Task: estimate the GFN1-xTB (tight binding) result for SiGe7 (P-43m).
Answer: average volume per atom 24.0 Å^3/atom

Q: What does PET-MAD-S 1.6 (machine-learned potential) give for rhombohedral F3 Ga2 In2 P3 (R3, No. 146)?
A: The average volume per atom is 20.5 Å^3/atom.

Q: What does PET-OMat-S (machine-learned potential) give for orthorhombic niobium chromium silicide (Nb2CrSi6) (C222, No. 21)?
A: The G_VRH is 121.1 GPa and the Young's modulus (Voigt–Reuss–Hill average) is 295.8 GPa.

Task: estimate the PBE+D3(BJ) result for trigonal ordered GaSe0.875S0.125 (P3m1, No. 156) (under 1.5 GPa pressure).
Answer: unit-cell edge length a 3.728 angstrom, c lattice constant 30.79 angstrom, density 5.120 g/cm3, mean nearest-neighbour (NN) spacing 2.440 angstrom, smallest first-neighbour distance of gallium 2.385 angstrom and d_max from Ga to its first coordination shell 2.464 angstrom

Task: estimate the SCAN result for tetragonal LiCaMg2 intermetallic (P4/mmm, No. 123) (+3.6% (001) biaxial strain).
Answer: computed energy band gap 0.00 eV

Q: What does HSE06@PBE give for SrGe6N8 (Imm2)?
A: The computed energy band gap is 4.22 eV.

Q: What does CHGNet 0.3.0+D3(BJ) (machine-learned potential) give for orthorhombic Br2 F2 Ti1 (Cmmm, No. 65)?
A: The average volume per atom is 25.1 Å^3/atom.

Q: What does PET-OMat-S (machine-learned potential) give for orthorhombic cobalt nickel boride (CoNiB) (Ima2, No. 46) (remark: without LO-TO splitting)?
A: The highest Γ-point phonon frequency is 505 cm^-1.

Q: What does DFT-PBEsol give for wurtzite ZnS (P63mc) (+2.4% uniaxial strain along [11-20])?
A: The strain energy per atom is 2.975 meV/atom and the stress along the uniaxial loading direction (positive for tension) is 2.155 GPa.

In experiments on unstrained CsI (Pm-3m), the band gap is 6.37 eV.
Q: What does HSE06@PBE give for rock-salt CsI (+2% (111) biaxial strain)?
A: The computed lowest direct band-gap energy E_dir is 4.871 eV.

Task: estimate the DFT (LDA) result for hexagonal niobium molybdenum nitride (NbMoN2) (P-6, No. 174) (remark: doubtful: it includes the strain energy of another functional's geometry).
Answer: heat of formation -1.33 eV atom⁻¹

Q: What does PET-OMAD-S (machine-learned potential) give for monoclinic C2 Ge2 Si3 Sn1 (Cm, No. 8) (-1% (010) biaxial strain)?
A: The average volume per atom is 15.6 Å^3/atom.

Q: What does TPSS give for orthorhombic Ge1 H2 Zr1 (Pmm2, No. 25)?
A: The density of states within about 0.4 eV of the Fermi energy is 0.370 states/eV per atom.

Q: What does DFT-PBEsol give for monoclinic As3 Bi1 Cu4 S4 (Pm, No. 6) (+0.8% (001) biaxial strain)?
A: The strain energy per atom is 0.813 meV/atom and the mean biaxial stress (tension positive) is 0.892 GPa.

Q: What does DFT-PBEsol give for rhombohedral Cd1 Mn1 Se1 Te1 (R3m, No. 160) (uniaxial strain ε = +2% along [0001]) (remark: not the ground state)?
A: The unit-cell edge length a is 4.336 angstrom, the c lattice constant is 21.55 angstrom, the density is 5.308 g/cm3, the mean nearest-neighbour (NN) spacing is 2.629 angstrom, the smallest first-neighbour distance of selenium is 2.581 angstrom and the d_max from Se to its first coordination shell is 2.644 angstrom.

Task: estimate the DFT-PBEsol result for hexagonal La2O2S (+2.4% (10-10) biaxial strain) (remark: doubtful).
Answer: electron effective mass m* 0.99 m_e